Computed values

When the (11-20) face of rhombohedral AlN<sub>2</sub>Y (R-3m) (4.8 Å slab) is calculated with DFT (PBEsol), the electron affinity is 2.92 eV.

We ran SCAN on a nanosheet of trigonal SSeZr (P3m1) (N = 3 layers) (remark: doubtful) and found that its electron affinity is 5.36 eV.

We ran DFT-LDA on the (11-20) surface of Zn2SeTe (R3m) (4.2 Å film) and found that its electron affinity is 3.09 eV.

We ran HSE06@PBE on the (10-10) surface of wurtzite AlAs (P63mc) (14.0 Å film) and found that its electron affinity is 3.56 eV. Experimentally, AlAs (zincblende, F-43m) has an electron affinity of 3.5 eV (298 K).

When a sheet of BiSb3SeTe5 is calculated with DFT (PBE), the electron affinity is 4.32 eV.

We ran DFT (PBEsol) on the (010) face of orthorhombic AsGa<sub>2</sub>In<sub>3</sub>P<sub>4</sub> (Imm2) (4.1 Å slab) and found that its electron affinity is 3.79 eV.

When a (11-20) film of ScInN2 (about 7 Å thick, with Y for the outermost Sc) is calculated with DFT (PBE), the electron affinity is 2.98 eV.

When the (100) face of tetragonal AlGaP<sub>2</sub> (P-4m2) (17.5 Å slab) is calculated with SCAN, the electron affinity is 4.36 eV.

We ran DFT (PBEsol) on the (111) face of cubic barium difluoride (10.8 Å slab) and found that its electron affinity is 1.15 eV.

We ran DFT (PBE) on the (11-20) face of rhombohedral HgN<sub>2</sub>Sn (R3m) (5.4 Å slab) and found that its electron affinity is 4.95 eV.

We ran r²SCAN+D4 on a nanosheet of monoclinic BiSb<sub>5</sub>Te<sub>9</sub> (Cm) (1L) and found that its electron affinity is 4.21 eV.

We ran optB86b-vdW on the (11-20) face of trigonal AsGa<sub>2</sub>Sb (P3m1) (8.4 Å slab) and found that its electron affinity is 4.04 eV.

When a (110) slab of indium monoarsenide (~11 Å thick, outermost As replaced by Sb) is calculated with HSE06@PBE, the electron affinity is 3.95 eV.

We ran DFT-LDA on the (110) face of chalcopyrite CGSe (I-42d) (4.0 Å slab) and found that its electron affinity is 3.75 eV. In experiments on CuGaSe2 (I-42d), the electron affinity is 4 eV.

When the (110) face of chalcopyrite AISe (12.9 Å slab) is calculated with r²SCAN+D3(BJ)-ATM, the electron affinity is 4.64 eV.

When a nanosheet of beta-gallium monoselenide (N = 3 layers) is calculated with PBE+D3(BJ), the electron affinity is 4.04 eV. In the lab, GaSe (phase not stated) shows an electron affinity of 3.35 eV.

We ran PBE0@PBE on the (11-20) face of trigonal CaCd<sub>2</sub>P<sub>2</sub> (P-3m1) (4.3 Å slab) and found that its electron affinity is 2.96 eV.

When a (10-10) slab of lithium chloride (thickness ≈ 14 Å) is calculated with revPBE+D3(BJ), the electron affinity is 1.10 eV.

When a N substitutional on O in a sheet of dithallium oxide (1 of 12 replaced) is calculated with DFT-LDA, the electron affinity is 4.57 eV.

We ran DFT (PBEsol) on a nanosheet of I<sub>6</sub>InTl<sub>5</sub> (remark: doubtful) and found that its electron affinity is 2.70 eV.

When the (100) face of orthorhombic magnesium silicon nitride (13.3 Å slab) is calculated with DFT (PBE), the electron affinity is 2.57 eV.

We ran DFT (PBE) on the (11-20) surface of AgBiS2 (R-3m) (4.0 Å film) and found that its electron affinity is 3.36 eV.

We ran r2SCAN meta-GGA on the (001) face of alpha-cristobalite silicon(IV) oxide (P4<sub>1</sub>2<sub>1</sub>2) (5.3 Å slab) and found that its electron affinity is 4.21 eV. When SiO2 (phase not stated) is measured, the electron affinity is 0.9 eV.

When the (11-20) face of trigonal Al<sub>2</sub>As<sub>3</sub>Ga (P3m1) (6.0 Å slab) is calculated with DFT (PBE), the electron affinity is 4.79 eV.